Computed values

Se6Sn2Te (space group C2/m, no. 12) | r2SCAN+rVV10 | atomic volume: 27.0 Å³/atom
CuRu2O6 (space group P42/mnm) | r2SCAN meta-GGA | atomic volume: 10.4 Å³/atom
Mo(PO4)2 (space group P-3m1) | r2SCAN+rVV10 | atomic volume: 11.7 Å³/atom
Cu2Zn0.75Fe0.25SnS4 (space group I-42m), random alloy | r2SCAN meta-GGA | atomic volume: 19.8 Å³/atom
YN0.733S0.267 (space group Fm-3m), random alloy | r2SCAN meta-GGA | atomic volume: 16.4 Å³/atom
TiAlO3 (space group P-1, no. 2), disordered solid solution | r2SCAN+U | atomic volume: 9.7 Å³/atom
O9Sr4Ta2 (space group P63/m, no. 176) | r2SCAN meta-GGA | atomic volume: 15.7 Å³/atom
O25P6Si5 (space group R-3, no. 148) | r2SCAN meta-GGA | atomic volume: 12.0 Å³/atom
Mg0.631Sn0.369O (space group Fm-3m), random alloy | r2SCAN meta-GGA (remark: The cell didn't keep the structure that is given, since its atoms moved up to 1.9 Å from their sites and it was strained by 4%, so its values are those of a distorted form; The semilocal gap was 0.11 eV narrower at other k-points than at the end members' valleys, so the gap is too wide by about that) | atomic volume: 13.2 Å³/atom
Mo(Se1−xSx)2 (x = 0.889) (space group P63/mmc, no. 194), disordered solid solution | r2SCAN+rVV10 | atomic volume: 18.4 Å³/atom
VO3 (space group C2/m) | r2SCAN+rVV10 | atomic volume: 13.6 Å³/atom
As4Ga2Sr3 (space group C2/c, no. 15) | r2SCAN+rVV10 | atomic volume: 26.7 Å³/atom